{"formula": "trigonal AlPSiS", "sg": "P3m1", "xc": "r²SCAN+D3(BJ)", "E_form [eV per atom]": -0.6}
{"formula": "cubic gold(I) nitride (Au3N)", "sg": "Pm-3m", "xc": "PBEsol", "E_form [eV per atom]": 0.8}
{"formula": "trigonal Hf3ZrO2S2", "sg": "P3m1", "xc": "LAK", "remark": "doubtful: it includes the strain energy of another functional's geometry", "E_form [eV per atom]": -1.8}
{"formula": "trigonal Hf2CoZnGe2", "sg": "P3m1", "xc": "r²SCAN-L", "E_form [eV per atom]": -0.4}
{"formula": "InGaO3", "sg": "Cmc21", "xc": "r²SCAN", "remark": "doubtful: it includes the strain energy of another functional's geometry", "E_form [eV per atom]": -1.9}
{"formula": "monoclinic SrGaTaO5", "sg": "C2/c", "xc": "WC", "remark": "doubtful: it includes the strain energy of another functional's geometry", "E_form [eV per atom]": -2.7}
{"formula": "orthorhombic CaZn3S2Se2", "sg": "Amm2", "xc": "PBEsol", "E_form [eV per atom]": -1.0}
{"formula": "tetragonal NiCuSn4", "sg": "P4/mmm", "xc": "TM", "E_form [eV per atom]": -0.2}
{"formula": "orthorhombic Li2PbSe3", "sg": "Imm2", "xc": "SG4", "E_form [eV per atom]": -0.6}
{"formula": "monoclinic InGa2P2Bi", "sg": "Cm", "xc": "HSE06", "remark": "doubtful: it includes the strain energy of another functional's geometry", "E_form [eV per atom]": -0.3}
{"formula": "orthorhombic SrCdF4", "sg": "Cmc2_1", "xc": "PBEsol", "E_form [eV per atom]": -3.0}
{"formula": "tetragonal HfNbC2", "sg": "P4/mmm", "xc": "LDA", "E_form [eV per atom]": -0.9}
{"formula": "tetragonal MgGa2Ge", "sg": "P4/mmm", "xc": "PET-OMat-S (machine-learned potential)", "remark": "doubtful: it relaxed to a cell whose proportions differ from the given one's by over 8%", "E_form [eV per atom]": -0.1}
{"formula": "NiWF6", "sg": "R-3", "xc": "BEEF-vdW", "E_form [eV per atom]": -2.2}
{"formula": "AgSbO2", "sg": "C2/c", "xc": "MACE-MPA-0 (machine-learned potential)", "remark": "doubtful: it relaxed to a cell whose proportions differ from the given one's by over 8%", "E_form [eV per atom]": -1.0}
{"formula": "trigonal Ge2IBr3", "sg": "P-3m1", "xc": "r²SCAN+rVV10", "E_form [eV per atom]": -0.7}
{"formula": "hexagonal ZrRuZn", "sg": "P-62m", "xc": "PBEsol", "E_form [eV per atom]": -0.4}
{"formula": "tetragonal Pb4CaTe5", "sg": "I4/mmm", "xc": "r²SCAN+SOC", "E_form [eV per atom]": -0.7}
{"formula": "orthorhombic Sr2Pd3O5", "sg": "Cmmm", "xc": "r²SCAN", "E_form [eV per atom]": -1.5}
{"formula": "cubic LaOH", "sg": "F-43m", "xc": "r²SCAN", "E_form [eV per atom]": -2.4}
{"formula": "tetragonal CaRu2Ge2", "sg": "I4/mmm", "xc": "PBEsol", "E_form [eV per atom]": -0.5}
{"formula": "cubic CaHfIrAl", "sg": "F-43m", "xc": "PET-OMat-S (machine-learned potential)", "E_form [eV per atom]": -0.4}
{"formula": "monoclinic InB3As2SbP", "sg": "Pm", "xc": "PBEsol", "E_form [eV per atom]": 0.3}
{"formula": "monoclinic Cd2HgSeTe2", "sg": "Cm", "xc": "PBEsol", "E_form [eV per atom]": -0.3}
{"formula": "orthorhombic NbVIr2O8", "sg": "Immm", "xc": "HSE06", "remark": "doubtful", "E_form [eV per atom]": -1.7}
{"formula": "rhombohedral AgGePSe", "sg": "R3m", "xc": "PET-OMat-S (machine-learned potential)", "E_form [eV per atom]": 0.0}
{"formula": "tetragonal Pd2AgCu3", "sg": "P4/mmm", "xc": "BEEF-vdW", "E_form [eV per atom]": -0.1}
{"formula": "tetragonal Ta4AlGe", "sg": "I422", "xc": "LDA", "remark": "doubtful: it includes the strain energy of another functional's geometry", "E_form [eV per atom]": -0.3}
{"formula": "YIr2Al3", "sg": "P6/mmm", "xc": "PBEsol", "E_form [eV per atom]": -0.8}
{"formula": "tetragonal SrAu2As2", "sg": "I4/mmm", "xc": "r²SCAN", "E_form [eV per atom]": -0.5}
{"formula": "trigonal KGeO6I", "sg": "P312", "xc": "MACE-MPA-0 (machine-learned potential)", "E_form [eV per atom]": -1.3}
{"formula": "orthorhombic Ir2CuZn3", "sg": "Cmmm", "xc": "HSE06", "E_form [eV per atom]": -0.3}